We ran r²SCAN on VMnGe in Pmmn and found that its formation energy is -0.25 eV per atom.
When cubic KMnF<sub>3</sub> is calculated with r2SCAN+U, the formation energy is -3.04 eV per atom.
When LiZrRuIn in F-43m is calculated with r²SCAN, the formation energy is -0.34 eV per atom.
When Li<sub>4</sub>Ir<sub>3</sub>SnC in #146 is calculated with r²SCAN, the formation energy is -0.20 eV per atom.